Computed values

[RPA@r²SCAN] TaNi5 in P-62m: formation energy = -0.22 eV/atom
[WC] SnAg in Cmmm, No. 65 (remark: doubtful: it includes the strain energy of another functional's geometry): formation energy = 0.09 eV/atom
[WC] ordered PbCuCrTe0.5S2.5 in Pm, No. 6 (remark: doubtful: it includes the strain energy of another functional's geometry): formation energy = -0.45 eV/atom
[PET-OMat-S (machine-learned potential)] SnPbSeTe in P4mm, No. 99: formation energy = -0.41 eV/atom